Simulation summary

* CaMgIn (P-62m): vdW-DF2 (remark: doubtful) density of states N(E) averaged over approximately EF ± 0.2 eV 0.594 states/eV per atom
* BaTiN2 (P4/nmm), Al incorporated on the Ti sublattice, 1 out of 8: DFT-PBEsol (remark: doubtful) cell spin magnetic moment 0.333 μ_B, largest atomic spin magnetic moment 0.104 μ_B
* NbCo2B2 (Cmc21): DFT-r2SCAN mean atomic volume 9.6 Å^3/atom
* LaBiO4 (C2/c), (001) face, 8.3 Å slab: DFT-HSE06 theoretical Eg^dir 2.423 eV
* W2IrRh (I4/mmm), (100) face, 3.9 Å slab: DFT-r2SCAN theoretical bandgap energy 0.00 eV
* Pt6Zn8Al (R-3), neutral H interstitial, 30-atom cell, from the pure elements: DFT-PBEsol formation enthalpy 0.08 eV
* ordered Hf0.75Zr0.25SeH2 (R3m): TASK directionally averaged hole effective mass (harmonic mean) 1.324 m0
* Cs2PtF4Br2 (I4/mmm): DFT-r2SCAN theoretical bandgap energy 1.71 eV
* Ta2Nb3V2N7 (P3m1), P incorporated on the N sublattice (site 1 of 7), P doping level: 4.76%: DFT-r2SCAN lattice parameter a 2.921 Å, c lattice constant 19.86 Å, avg. dopant–NN distance (6 neighbors) 2.346 Å, atomic volume change ΔΩ/Ω0 2.338 %
* Y2PdGa (P4/mmm): DFT-PBEsol B0 84 GPa
* TaMo2 (P-3m1), neutral Mo vacancy defect (next to 8 Mo), 36-site supercell: DFT-HSE06 density of states N(E) averaged over approximately EF ± 0.4 eV 0.514 states/eV per atom
* ScHfCo2 (P4/mmm): HISS magnetic moment 0.26 μB per atom